Simulation summary

Task: estimate the PBEsol+D3(BJ) result for C6HI2N3O6 (space group C2) (at 1.5 GPa) (remark: doubtful).
Answer: hole mass (harmonic mean over directions) 2.420 m_e

Q: What does WC give for tetragonal AlBN₂ (space group #115) (under biaxial strain of +1.5% in the (110) plane)?
A: The hole mass (harmonic mean over directions) is 0.853 m_e.

Q: What does vdW-DF2 give for α-KrF₂ (remark: doubtful)?
A: The hole mass (harmonic mean over directions) is 3.496 m_e.

Q: What does r2SCAN-L give for Li2CaPbCl6 (space group R3) (-1.5% uniaxial strain along [0001]) (remark: doubtful)?
A: The hole mass (harmonic mean over directions) is 2.852 m_e.

Q: What does PBEsol+D3(BJ) give for cubic BiHgSrNa (space group #216) (remark: doubtful)?
A: The hole mass (harmonic mean over directions) is 0.247 m_e.

Task: estimate the GFN1-xTB (tight binding) result for monoclinic MoWSSe₃ (space group #6) (-1.6% strain applied along the [010] axis) (remark: doubtful: it relaxed to a cell whose proportions differ from the given one's by over 8%).
Answer: hole mass (harmonic mean over directions) 1.151 m_e, energy relative to the unstrained cell 2.423 meV/atom and uniaxial stress, positive in tension -2.645 GPa

Task: estimate the r2SCAN result for tetragonal AlInIr₂Ti₂Mg₂ (space group #115) (under biaxial strain of +1% in the (001) plane).
Answer: hole mass (harmonic mean over directions) 0.662 m_e, median energy of the optical transitions 2.670 eV, energy relative to the unstrained cell 1.297 meV/atom and mean in-plane stress, positive in tension 1.395 GPa

Q: What does LDA give for willemite-II Si₃N₄ (remark: doubtful)?
A: The hole mass (harmonic mean over directions) is 1.320 m_e.

Q: What does revTPSS give for monoclinic C₆H₆N₂OSe₂ (space group #4) (remark: doubtful)?
A: The hole mass (harmonic mean over directions) is 2.582 m_e.

Task: estimate the r2SCAN result for orthorhombic HMnOI (space group #36).
Answer: hole mass (harmonic mean over directions) 0.551 m_e and largest spin moment on one atom 4.524 μB

Task: estimate the HLE17 result for rhombohedral COTe (space group #160) (under 0.5 GPa) (remark: doubtful).
Answer: hole mass (harmonic mean over directions) 1.969 m_e

Task: estimate the WC result for trigonal ZnCd₂S₂Se (space group #156) (under 4.5 GPa).
Answer: hole mass (harmonic mean over directions) 0.254 m_e

Q: What does vdW-DF3-opt1 give for Ba2I3Br (space group P-3m1)?
A: The hole mass (harmonic mean over directions) is 0.755 m_e.

Q: What does PBEsol give for tetragonal AlAgSiSe₄ (space group #82)?
A: The hole mass (harmonic mean over directions) is 0.974 m_e, the shear modulus (Hill average) is 20.82 GPa, the Young's modulus (Hill average) is 52.89 GPa, the elastic constant C11 is 55.83 GPa and the elastic constant C12 is 24.18 GPa.

Task: estimate the WC result for cubic RuMg₂H₆ (space group #225) (+2% strain applied along the [111] axis) (remark: doubtful).
Answer: hole mass (harmonic mean over directions) 8.122 m_e

Q: What does r2SCAN give for tetragonal ZrHfO₄ (space group #129) (remark: doubtful)?
A: The hole mass (harmonic mean over directions) is 0.712 m_e.

Task: estimate the GLLB-SC result for triclinic C₆H₁₆Al₂Cl₄N₂ (space group #2).
Answer: hole mass (harmonic mean over directions) 3.587 m_e

Task: estimate the PBEsol result for orthorhombic Zn₃HgBeS₅ (space group #44).
Answer: hole mass (harmonic mean over directions) 0.394 m_e, shear modulus (Hill average) 31.98 GPa, Young's modulus (Hill average) 84.37 GPa, Poisson's ratio (Hill average) 0.319 and longitudinal speed of sound in a polycrystal 4.965 km/s

Task: estimate the PBEsol result for rhombohedral NaCl (space group #160) (in the AgCl lattice) (remark: doubtful).
Answer: hole mass (harmonic mean over directions) 2.053 m_e

Task: estimate the r2SCAN+D4 result for Cd3Be5S4Se4 (space group P3m1).
Answer: hole mass (harmonic mean over directions) 0.444 m_e

Q: What does r2SCAN give for C5H4N2O3S2 (space group P-1) (-2.4% biaxial strain in the (001) plane)?
A: The hole mass (harmonic mean over directions) is 1.756 m_e.

Q: What does MVS give for Sn2MgO3 (space group Pmn21) (+2% biaxial strain in the (001) plane)?
A: The hole mass (harmonic mean over directions) is 0.545 m_e and the median energy of the optical transitions is 4.275 eV.

Task: estimate the r2SCAN result for monoclinic AlGaSb₂ (space group #8).
Answer: hole mass (harmonic mean over directions) 0.150 m_e

Task: estimate the PBEsol result for rhombohedral AlInO₃ (space group #161) (under biaxial strain of -0.5% in the (0001) plane).
Answer: hole mass (harmonic mean over directions) 2.504 m_e, energy relative to the unstrained cell 0.740 meV/atom and mean in-plane stress, positive in tension -2.352 GPa

Q: What does rev-vdW-DF2 give for tetragonal Ag₂Ca₂STeF₂ (space group #99)?
A: The hole mass (harmonic mean over directions) is 0.660 m_e.

Task: estimate the optB88-vdW result for rhombohedral IrKSe₂ (space group #166).
Answer: hole mass (harmonic mean over directions) 0.882 m_e, shear modulus (Hill average) 33.12 GPa, Young's modulus (Hill average) 84.32 GPa, elastic constant C11 139.2 GPa and elastic constant C12 42.98 GPa

Task: estimate the r2SCAN result for hexagonal SrHOBr (space group #186) (in the SrHOCl lattice).
Answer: hole mass (harmonic mean over directions) 1.450 m_e

Q: What does PBEsol give for tetragonal MgGeO₃ (space group #99) (remark: doubtful)?
A: The hole mass (harmonic mean over directions) is 1.177 m_e.

Task: estimate the LDA result for rhombohedral Sr₂NCl (space group #166) (in the Ca₂NCl lattice).
Answer: hole mass (harmonic mean over directions) 1.816 m_e

Task: estimate the r2SCAN+rVV10 result for monoclinic BaClI (space group #12).
Answer: hole mass (harmonic mean over directions) 1.668 m_e

Task: estimate the LDA result for trigonal Cu₂YLaO₄ (space group #164) (remark: doubtful).
Answer: hole mass (harmonic mean over directions) 2.303 m_e

Task: estimate the r2SCAN result for monoclinic Cd₂MgTe₃ (space group #5) (under +4.5% shear between [100] and [010]).
Answer: hole mass (harmonic mean over directions) 0.428 m_e, energy relative to the unstrained cell 3.340 meV/atom and shear stress 0.767 GPa